First-principles data

In3Te4 (R-3m), Ti substituting for In (site 2 of 2), 1 in 12
functional: GAM
density of states N(E) averaged over approximately EF ± 0.4 eV: 0.329 states/eV per atom

YCuMnGe2 (I-4m2), neutral Ge vacancy, 25-atom cell
functional: PBEsol
density of states N(E) averaged over approximately EF ± 0.4 eV: 0.583 states/eV per atom
spin polarization P close to the Fermi level: -20.74 %
total spin moment ms of the cell: 17.18 μ_B
largest on-site spin moment: 3.478 μ_B

PtAg3 (P-6m2), Pd substituting for Pt, 1 in 9
functional: HISS
density of states N(E) averaged over approximately EF ± 0.4 eV: 0.265 states/eV per atom

GdNiO3 (R-3c)
functional: PBEsol
density of states N(E) averaged over approximately EF ± 0.4 eV: 0.325 states/eV per atom
spin polarization P close to the Fermi level: -10.71 %
shear modulus (VRH average): 70.41 GPa
VRH-averaged elastic modulus E: 189.2 GPa
second-order elastic constant C11: 305.6 GPa
second-order elastic constant C12: 181.9 GPa

CrFe3Sb4 (P-3m1), indium-on-antimony substitution (In_Sb) (next to 3 Cr and 3 Fe), site fraction 1/16
functional: r2SCAN
remark: doubtful: the run may have ended in a false, metastable or unconverged electronic or spin state
density of states N(E) averaged over approximately EF ± 0.4 eV: 0.642 states/eV per atom
spin polarization P close to the Fermi level: -14.32 %
total spin moment ms of the cell: 30.52 μ_B
largest on-site spin moment: 3.324 μ_B

ScHfP2 (I41/amd), zirconium-on-hafnium substitution (Zr_Hf), site fraction 1/8
functional: PBEsol
density of states N(E) averaged over approximately EF ± 0.4 eV: 0.316 states/eV per atom

CrIr3 (Pm-3m), germanium-on-chromium substitution (Ge_Cr), site fraction 1/8
functional: r2SCAN+rVV10
density of states N(E) averaged over approximately EF ± 0.4 eV: 0.682 states/eV per atom
spin polarization P close to the Fermi level: 31.60 %
largest on-site spin moment: 2.495 μ_B

Ni5Sn7 (I4mm)
functional: r2SCAN+SOC
density of states N(E) averaged over approximately EF ± 0.4 eV: 0.414 states/eV per atom

FeIr3 (Pm-3m)
functional: BLYP
density of states N(E) averaged over approximately EF ± 0.4 eV: 1.224 states/eV per atom
spin polarization P close to the Fermi level: 18.43 %

GeSi3C3Sn (P3m1), neutral carbon vacancy (V_C) (site 2 of 6), 48-atom simulation cell
functional: r2SCAN
density of states N(E) averaged over approximately EF ± 0.4 eV: 0.117 states/eV per atom

Sc5RuAu4 (P4/mmm)
functional: WC
density of states N(E) averaged over approximately EF ± 0.4 eV: 0.732 states/eV per atom

CaLa3Se4 (Cmmm), neutral La vacancy (site 2 of 2), 32-atom cell
functional: optPBE-vdW
density of states N(E) averaged over approximately EF ± 0.4 eV: 0.530 states/eV per atom

Sc2ZrGaN (P4/mmm), neutral gallium vacancy (V_Ga), 40-atom simulation cell
functional: r2SCAN+SOC
density of states N(E) averaged over approximately EF ± 0.4 eV: 0.550 states/eV per atom

PdZn8 (I4/mmm)
functional: GAM
density of states N(E) averaged over approximately EF ± 0.4 eV: 0.244 states/eV per atom

Ta2WCo12 (I4/m)
functional: r2SCAN
density of states N(E) averaged over approximately EF ± 0.4 eV: 0.850 states/eV per atom
spin polarization P close to the Fermi level: -53.42 %
largest on-site spin moment: 1.504 μ_B

RhPd8 (I4/mmm)
functional: PBEsol
density of states N(E) averaged over approximately EF ± 0.4 eV: 1.751 states/eV per atom

CeNiAs (P-6m2), aluminum-on-arsenic substitution (Al_As), site fraction 1/8
functional: HSE06
density of states N(E) averaged over approximately EF ± 0.4 eV: 0.292 states/eV per atom
spin polarization P close to the Fermi level: 20.47 %
total spin moment ms of the cell: 9.107 μ_B
largest on-site spin moment: 1.011 μ_B

Pt9Pd2Sb (P4/mmm)
functional: PBEsol
density of states N(E) averaged over approximately EF ± 0.4 eV: 1.202 states/eV per atom

Hf2Ti2N3 (P-1), neutral Ti interstitial, 35-atom cell
functional: r2SCAN
density of states N(E) averaged over approximately EF ± 0.4 eV: 0.413 states/eV per atom

SrPt3Si2 (P6/mmm), antimony-on-silicon substitution (Sb_Si), with 16.7% antimony
functional: r2SCAN
density of states N(E) averaged over approximately EF ± 0.4 eV: 0.461 states/eV per atom

HfMoAs (P31m), neutral molybdenum vacancy (V_Mo), 27-atom simulation cell
functional: r2SCAN
density of states N(E) averaged over approximately EF ± 0.4 eV: 0.461 states/eV per atom

B8 AlP, neutral hydrogen interstitial defect (H_i), 48-atom simulation cell
functional: HSEsol
density of states N(E) averaged over approximately EF ± 0.4 eV: 0.068 states/eV per atom

CaScZn4 (F-43m), aluminum-on-zinc substitution (Al_Zn), site fraction 1/16
functional: LDA
density of states N(E) averaged over approximately EF ± 0.4 eV: 0.593 states/eV per atom

HfNbMnCo (F-43m), neutral hafnium-on-manganese antisite defect (Hf_Mn), 32-atom simulation cell
functional: PBEsol
density of states N(E) averaged over approximately EF ± 0.4 eV: 0.811 states/eV per atom
spin polarization P close to the Fermi level: 15.55 %
total spin moment ms of the cell: 6.633 μ_B
largest on-site spin moment: 0.859 μ_B